- Mo₆O₂₇Os₂Rb₂ [P1̄]: r²SCAN+U volume 18 Å³ per atom
- B₂Ba₂CaO₆ [C2/m]: r²SCAN+rVV10 shear modulus 38 GPa, Young's modulus 100 GPa
- Bi₄Pt₃Sr₃ [I4̄3d]: r²SCAN volume 28 Å³ per atom
- Rb₃TaTe₄ [Cmcm], no spin: r²SCAN+rVV10 calculated least direct gap 1.68 eV
- hexagonal lithium manganese borate: r²SCAN+U net moment 0.0 μB per atom
- AgRbS [P6₃/mmc]: r²SCAN+rVV10, harmonic lowest optical phonon at Γ (negative if imaginary) by r2SCAN 54 cm⁻¹, highest phonon at Γ without the LO shift by r2SCAN 207 cm⁻¹, lowest phonon among the waves that double the cell (negative if imaginary) by r2SCAN 33 cm⁻¹, most imaginary phonon (negative, or 0 if there is none) by r2SCAN 0 cm⁻¹, top of the phonon spectrum by r2SCAN 279 cm⁻¹, mean phonon frequency by r2SCAN 121 cm⁻¹
- Pd3O2(P2O7) [C2/m]: r²SCAN energy of formation -1.3 eV per atom
- CuMg₉O₁₀ [C2/m]: r²SCAN volume 9 Å³ per atom
- calcium carbonate (CaCO₃) [P6̄2c]: optB86b-vdW energy of formation -2.4 eV per atom [expt.: CaCO3 (R-3c): formation enthalpy -1208 kJ/mol, or -2.504 eV/atom (298 K)]
- ordered RbAlSe₁.₅S₀.₅ [C2/c]: HSEsol calculated least direct gap 3.86 eV, density 3.61 g/cm³
- Fe₂O₁₂Se₄Sr [P2/m]: r²SCAN+U largest atomic moment 4.02 μB, magnetisation 0.00 T, lead of parallel spins over the best other order -11 meV per magnetic atom
- Cl₄TeTi₂ [C2/c]: r²SCAN+U+rVV10 volume 26 Å³ per atom
- Mn₄O₈Sr [P1̄]: r²SCAN+U volume 12 Å³ per atom
- CoK₂MnO₄ [I4̄]: r²SCAN net moment 0.0 μB per atom
- HMnPd₃ [Pm3̄m], double counting: fixed, kelvin: 600: PBEsol+DMFT at 600 K with a fixed double counting, paramagnetic paramagnet's gap by DMFT 0.0 eV, lasting local moment by DMFT 4.3 μB, instantaneous local moment by DMFT 4.37 μB
- NaLiZnO2 [P3m1]: AFQMC on cohesion (against r²SCAN) correction by AFQMC to the cohesive energy 0.03 eV per atom